DFT results

Compound & Symmetry & Case & Functional & Remark & Result \\
\hline
Ga-doped polar orthorhombic Hf0.5Zr0.5O2 (Pca2₁) with Ga on 6.25% of cation sites and charge-compensating vacancies on 1.56% of O sites & - & +1% biaxially strained (001) film, disorder represented by a single Hf15Zr15Ga2O63 SQS, concerted polarization flip, polar and spacer layers exchanging roles & r2SCAN+rVV10 & - & mean anion displacement relative to the cations 0.465 Å; effective anion charge averaged over the switching path -1.92 e \\
gaseous Rh(N2)⁻ & - & singlet, anion of: (dinitrogen)rhodium & ωB97X-D3(BJ) & - & vibrational wavenumber in the harmonic approximation (mode 1 out of 4, lowest first) 311 1/cm; vibrational wavenumber in the harmonic approximation (mode 2 out of 4, lowest first) 313 1/cm; vibrational wavenumber in the harmonic approximation (mode 3 out of 4, lowest first) 467 1/cm; vibrational wavenumber in the harmonic approximation (mode 4 out of 4, lowest first) 2174 1/cm \\
gas-phase reaction SiMe3(OEt) + NH3 → SiMe3(NH2) + EtOH & - & - & CCSD(T)//PBE0-D3(BJ) & not checked against measurements & reaction enthalpy ΔHr at T = 298 K 52.8 kJ mol⁻¹ \\
aqueous Ge-O scission with HF as the etching species (Ge(OH)2F-OSiH3 cluster for SiGe oxide) & - & 3 additional explicit water molecules, 1 M etchant, associative mechanism & r2SCAN-D4/SMD//B3LYP-D4 & this method missed its lab check & Gibbs free energy change from the separated reactants to the fourth intermediate (an adduct) at 25 °C 16.1 kJ mol⁻¹; Gibbs energy at 25 °C of the fifth transition state, in which the germanium–oxygen bond breaks, measured from the separate reactants 22.8 kJ mol⁻¹; free energy of the product complex with respect to the isolated reactants at 25 °C -0.9 kJ mol⁻¹ \\
N_S in free-standing monolayer 1T-PtS2 & - & - & r2SCAN+rVV10 + spin-orbit coupling & such values missed their lab check & ε(+/0) − Ev -0.24 eV; Ec − ε(+/0) 2.25 eV; ε(+1/0) − E_vac -6.84 eV; ε(0/−) − Ev 1.77 eV; Ec − ε(0/−) 0.24 eV; ε(0/-1) − E_vac -4.82 eV \\
MoSi2 & I4/mmm, #139 & C11b, tension ∥ [111], all other σij = 0 & r²SCAN & past the first instability in r2SCAN & d_min(Si–Si) at peak stress (neighbor pairs of the unstrained lattice) 2.58 Å; length of the longest original Si–Si bond at the stress maximum 3.09 Å; smallest molybdenum–silicon separation at maximum stress between atoms that were neighbours at zero strain 2.57 Å; largest separation of initially neighbouring molybdenum and silicon atoms at the highest stress reached 3.03 Å \\
amorphous SiO2 with 4.1 OH per nm² & - & reaction O-H* + HfCl4 → O-HfCl3* + HCl at a full inhibitor layer of 2,2,6,6-tetramethyl-3,5-heptanedione (enol) (bound by Hthd + OH* → C11H19O2* + H2O; 1.4 per nm²), less one molecule per cell,, 1.45 nm² cell, gas at 10 Pa & transition-state theory on rev-vdW-DF2//r2SCAN+rVV10 & not checked against measurements; one patch of a glass that a learned potential made; the slab has a lower form; with estimated vibrations & Arrhenius activation energy for reaction from the adsorbed state (250 °C) 0.41 eV; log10 of the forward rate constant from the adsorbed state (s⁻¹) at 250 °C 9.2; log10 of the reverse rate constant in s⁻¹ at 250 °C 12.5; decadic logarithm of the reaction probability per incident molecule at 250 °C 0.0 \\
BaCu4As2 & R-3m & r2SCAN structure & r²SCAN & - & a-axis ρ₀λ figure of merit in the constant-mean-free-path approximation 29.6 ×10⁻¹⁶ Ω m²; (ρ₀λ)_c, constant mean free path 42.6 ×10⁻¹⁶ Ω m²; ratio λ/⟨σ⟩ of mean free path to direction-averaged conductivity (constant λ) 33.0 ×10⁻¹⁶ Ω m² \\
non-crystalline In–Ga–Zn oxide with [In]:[Ga]:[Zn] = 1:3:2 & - & O atom (bonded to 1 In and 2 Ga; 2.95 Å from the defect) at an O vacancy holding one H (charge -1; as H on metal; the missing O was bonded to 2 In, 1 Ga and 1 Zn; nearest metals Ga at 1.8 Å, In at 1.9 Å, Zn at 2.6 Å, In at 3.0 Å and Ga at 3.6 Å) & r²SCAN & not checked against measurements; a learned potential made the glass; it may ionize in a larger cell; metals trap two of the electrons, and in HSE06 such forms are almost never as stable as charge +1; without the cell's charged background, about 0.2 eV higher per unit of positive charge; with the core hole its sign may differ & initial-state O 1s core-level binding energy shift relative to the O average in the defect-free film 0.21 eV; O 1s binding energy shift in the initial-state approximation, relative to the same atom without the defect 0.04 eV \\
PhSH adsorbed on hydroxylated α-Al2O3(0001), with 15.3 bridging OH per nm² & - & molecularly adsorbed at 0.73 per nm² & r2SCAN+rVV10 & not checked against measurements & E_slab+ads − E_slab − E_ads,free -0.77 eV \\
amorphous Ta2O5 with 4.7×10¹⁴ OH/cm² & - & tetrakis(dimethylamido)hafnium adsorbed on a full inhibitor layer of butylphosphonic acid (bound by BuPO3H2 + OH* → PC4H10O3* + H2O; 4.7 per nm²), less one molecule per cell,, slab cell with a surface area of 1.27 nm² & rev-vdW-DF2//r2SCAN+rVV10 & not checked against measurements; one patch of a glass that a learned potential made; the reference layer relaxed to a lower form; the slab has a lower form & non-dissociative adsorption energy (negative if bound) -0.72 eV \\
8-formula-unit SrTiO3 perovskite supercell with 4 Ca substituted for Sr & - & one quasi-random cell, (001) film clamped to the lattice of SrMoO3, space group Pm & LDA & not checked against measurements; for one orientation of the dopants & calculated band gap Eg 2.31 eV \\